Calculations on Si in Cm with r2SCAN yield a per-atom electron population of the occupied Si(3p) states of 2.8 and a centroid of the occupied Si 3p PDOS (E_VBM = 0) of -3.06 eV.

With r2SCAN+rVV10, we obtain for Ca5Sb2As2 in Cmce a principal EFG component V_zz at the Sb site of 45.9 ×10²¹ V/m², an EFG asymmetry parameter η at the Sb site of 0.08, an absolute value of the nuclear quadrupole coupling constant of antimony of 603 MHz, a Sb NQR frequency ν_NQR (highest line) of 181 MHz, a principal EFG component V_zz at the As site of -1.56 ×10²¹ V/m² and an EFG asymmetry parameter η at the As site of 0.27.